Simulation summary

Pd2HfMg (Cmmm) | HSE12 | computed band gap Eg 0.00 eV
Zn2Cu7Sc3 (R-3m), silver-on-copper substitution (AgCu) (7-fold site), 4.76% Ag doping | r2SCAN meta-GGA | cell parameter a 5.032 Å | cell parameter along the c axis 24.32 Å | average of the 7 shortest interatomic distances from the doping site 2.587 Å | relative change in mean atomic volume 1.384 %